Simulation summary

DFT-r2SCAN run on V₃Mo₃Ge₂ (Pmm2), at the lattice parameters of V₃Cr₃Ge₂ finished: mean density of states in a window of roughly ±0.2 eV centred on EF = 0.335 states/eV per atom
DFT (LDA) run on FeB-type MnB (Pnma), +1.5% biaxial strain in the (010) plane, other dimensions held finished: mean density of states in a window of roughly ±0.2 eV centred on EF = 0.715 states/eV per atom, spin polarisation near the Fermi level = 37.96 %, largest on-site spin moment = 1.826 Bohr magnetons
HISS run on YGaSnSi (P4/mmm), +2% (110) biaxial strain finished: mean density of states in a window of roughly ±0.2 eV centred on EF = 0.303 states/eV per atom, strain energy per atom = 8.799 meV/atom, mean biaxial stress (tension positive) = 3.214 GPa
rev-vdW-DF2 run on CoNiCl₆ (P-31m), +3% strain along [0001], no Poisson relaxation (remark: doubtful: the average over energy may be far from the value at the Fermi level itself, and can even change the other way) finished: mean density of states in a window of roughly ±0.2 eV centred on EF = 0.503 states/eV per atom
GAM run on Co₂Cu₄Al (C2/m), -1% (001) biaxial strain finished: mean density of states in a window of roughly ±0.2 eV centred on EF = 0.757 states/eV per atom, spin polarisation near the Fermi level = -58.27 %, largest on-site spin moment = 1.476 Bohr magnetons
DFT-r2SCAN run on InScPt₂Ga₂ (P-3m1) finished: mean density of states in a window of roughly ±0.2 eV centred on EF = 0.410 states/eV per atom
DFT-r2SCAN run on Ca2La2Pd2CuAg (Cm), at 1.5 GPa finished: mean density of states in a window of roughly ±0.2 eV centred on EF = 0.661 states/eV per atom
DFT-PBEsol run on LiScInAl (Pmmm) finished: mean density of states in a window of roughly ±0.2 eV centred on EF = 0.386 states/eV per atom, average vF = 6.130 10⁵ m/s